orthorhombic TaNiB$_{2}$ (tantalum nickel boride) (Pnma, #62) by DFT (r2SCAN) => mass per unit volume 11.46 g/cc, energy above the convex hull of competing phases -49 meV per atom, energy of cohesion 6.92 eV/atom, D(E$_{F}$) 0.21 per eV per atom [experimental value: TaNiB2 (phase not stated): density 10.1 g/cm³]
rhombohedral lithium hexafluorogallate (R3, #146) by r²SCAN+rVV10 => mass per unit volume 3.59 g/cc, energy above the convex hull of competing phases -16 meV per atom, energy of cohesion 4.45 eV/atom
cubic MoC (Fm-3m), no spin by DFT (r2SCAN) => mass per unit volume 8.65 g/cc, energy of cohesion 6.46 eV/atom, D(E$_{F}$) 0.583 per eV per atom [experimental value: MoC (fcc, Fm-3m): density 9.15 g/cm³]
wurtzite boron phosphide (P6$_{3}$mc, #186) by r²SCAN+rVV10 => mass per unit volume 2.98 g/cc, energy above the convex hull of competing phases 14 meV per atom, energy of cohesion 5.41 eV/atom [experimental value: BP (F-43m): cohesive energy 5.04 eV per atom (heats of formation); BP (cubic, F-43m): density 2.97 g/cm³]
orthorhombic TiNiP (titanium nickel phosphide) (Pnma, #62) by DFT (r2SCAN) => mass per unit volume 6.19 g/cc, energy above the convex hull of competing phases -111 meV per atom, energy of cohesion 5.36 eV/atom, D(E$_{F}$) 0.63 per eV per atom
triclinic LiGeTe$_{2}$ (P$\bar{1}$, #2) by r²SCAN+rVV10 => mass per unit volume 4.91 g/cc, energy above the convex hull of competing phases -7 meV per atom, energy of cohesion 3.16 eV/atom [experimental value: LiGeTe2 (triclinic): density 4.9 g/cm³ (X-ray density)]
Li2PtO2 (Immm) by DFT (r2SCAN) => mass per unit volume 7.66 g/cc, energy above the convex hull of competing phases 27 meV per atom, energy of cohesion 4.37 eV/atom
tetragonal TiVAl$_{2}$ intermetallic (P4/mmm, #123) by DFT (r2SCAN) => mass per unit volume 4.12 g/cc, energy above the convex hull of competing phases 28 meV per atom, energy of cohesion 4.51 eV/atom, D(E$_{F}$) 0.49 per eV per atom
rhombohedral CaGa$_{2}$I$_{6}$ (calcium gallium iodide) (R3, #146) by r²SCAN+rVV10 => mass per unit volume 4.37 g/cc, energy above the convex hull of competing phases -17 meV per atom, energy of cohesion 2.85 eV/atom
tetragonal Fe$_{7}$GaAl$_{4}$ intermetallic (P4/mmm, #123) by DFT (r2SCAN) => mass per unit volume 6.34 g/cc, energy above the convex hull of competing phases 100 meV per atom, energy of cohesion 4.27 eV/atom, D(E$_{F}$) 0.59 per eV per atom
orthorhombic AgPS (Pnma, #62) by r²SCAN+rVV10 => mass per unit volume 4.63 g/cc, energy above the convex hull of competing phases 39 meV per atom, energy of cohesion 3.41 eV/atom
K2CuVSe4 (Fddd) by DFT (r2SCAN) => mass per unit volume 3.81 g/cc, energy above the convex hull of competing phases -18 meV per atom, energy of cohesion 3.61 eV/atom
tetragonal YZr$_{4}$N$_{5}$ (yttrium zirconium nitride) (I4/m, #87) by DFT (r2SCAN) => mass per unit volume 6.97 g/cc, energy above the convex hull of competing phases 30 meV per atom, energy of cohesion 7.01 eV/atom, D(E$_{F}$) 0.31 per eV per atom
BaPtSn (P213) by DFT (r2SCAN) => mass per unit volume 8.20 g/cc, energy above the convex hull of competing phases -92 meV per atom, energy of cohesion 4.62 eV/atom, D(E$_{F}$) 0.20 per eV per atom
trigonal magnesium aluminum hydride (P$\bar{3}$m1, #164) by r²SCAN+rVV10 => mass per unit volume 1.07 g/cc, energy above the convex hull of competing phases 56 meV per atom, energy of cohesion 2.62 eV/atom [experimental value: density 1.1 g/cm³]
monoclinic BaBi$_{2}$ intermetallic (P2$_{1}$/m, #11) by r²SCAN+rVV10 => mass per unit volume 8.22 g/cc, energy above the convex hull of competing phases -19 meV per atom, energy of cohesion 3.26 eV/atom, D(E$_{F}$) 0.12 per eV per atom
trigonal HfTeSe (P3m1, #156) by rev-vdW-DF2 => mass per unit volume 7.76 g/cc, energy above the convex hull of competing phases 6 meV per atom, D(E$_{F}$) 0.20 per eV per atom
cubic Rb$_{2}$Pb$_{2}$O$_{3}$ (rubidium lead oxide) (I2$_{1}$3, #199) by DFT (r2SCAN) => mass per unit volume 6.25 g/cc, energy above the convex hull of competing phases -58 meV per atom, energy of cohesion 3.63 eV/atom
cubic MoSi$_{15}$C$_{16}$ (I$\bar{4}$3m, #217) by DFT (r2SCAN) => mass per unit volume 3.48 g/cc, energy above the convex hull of competing phases 110 meV per atom, energy of cohesion 6.35 eV/atom
tetragonal Y$_{2}$GeS (I4$_{1}$/amd, #141) by DFT (r2SCAN) => mass per unit volume 4.99 g/cc, energy above the convex hull of competing phases -26 meV per atom, energy of cohesion 5.50 eV/atom, D(E$_{F}$) 0.14 per eV per atom
Zr2Co17 (P63/mmc) by DFT (r2SCAN) => mass per unit volume 8.59 g/cc, energy above the convex hull of competing phases 28 meV per atom, energy of cohesion 4.90 eV/atom, D(E$_{F}$) 0.77 per eV per atom
cubic NaCaMnH$_{6}$ (sodium calcium manganese hydride) (F$\bar{4}$3m, #216) by r²SCAN+rVV10 => mass per unit volume 2.31 g/cc, energy above the convex hull of competing phases 11 meV per atom, energy of cohesion 2.66 eV/atom
orthorhombic Th$_{3}$SiBi$_{2}$ (Fddd, #70) by r²SCAN+rVV10 => mass per unit volume 10.00 g/cc, energy above the convex hull of competing phases -1 meV per atom, energy of cohesion 5.60 eV/atom, D(E$_{F}$) 0.58 per eV per atom
orthorhombic Sr$_{2}$LaTa$_{3}$O$_{11}$ (strontium lanthanum tantalum oxide) (Immm, #71) by DFT (r2SCAN) => mass per unit volume 7.03 g/cc, energy above the convex hull of competing phases 24 meV per atom, energy of cohesion 7.03 eV/atom